At the PBEsol on HSE06 geometries level, the (B_N–B_N) defect complex in hexagonal BN (at the measured lattice, charge +1, spin 1/2, about Cs symmetry, nucleus: B with 1 N at 1.33 Å and 2 B at 1.56 to 1.57 Å, 1.56 Å from the atom with the most spin) shows an isotropic ¹¹B hyperfine coupling a of -6.47 MHz, an axial ¹¹B hyperfine coupling b (A∥ = a + 2b) of 4.59 MHz, a quadrupole coupling eQVzz/h of ¹¹B of -3.70 MHz and a net spin on the atom (in its Voronoi cell) of 0.098 electrons.